Computed values

| Compound | System | Theory | Remark | Result |
|---|---|---|---|---|
| Mo(CO)6/SiH3CH3 thermal ALD process for MoSi2 on Si-terminated hexagonal MoSi2(10-11) | doses: 10 Pa for 2 s then 100 Pa for 10 s, with 5 s purges | a mean-field microkinetic model on r²SCAN+rVV10//rev-vdW-DF2 (worse than guessing on published processes) | this model missed its lab check; the model has no sink for the precursor's carbon, so any that stays limits growth; saturation is unsure, as dense layers rebuild the surface; no growth of MoSi2, with solid C favoured; that may be false, as this functional puts deposition too far uphill | net number of Mo atoms deposited per unit area per cycle at 400 °C 0.00 atoms/nm²; net number of Si atoms deposited per unit area per cycle at 400 °C 0.00 atoms/nm² |
| thermal ALD growth of Mo on the Mo(111) surface by alternating Mo(η6-C6H5Et)2 and HCOOH pulses | doses: 10 Pa for 2 s then 100 Pa for 10 s, with 5 s purges, PhEt: ethylbenzene | a mean-field microkinetic model on optB88-vdW//rev-vdW-DF2 (worse than guessing on published processes) | this model missed its lab check; the precursor already loosens a ligand as it lands; the model has no sink for the precursor's carbon, so any that stays limits growth; saturation is unsure, as dense layers rebuild the surface; unlimited, CVD-like growth from an endless supply of gas, with solid MoC favoured | net number of Mo atoms deposited per unit area per cycle at 300 °C 63 atoms/nm²; net number of Mo atoms deposited per unit area per cycle at 400 °C 38 atoms/nm² |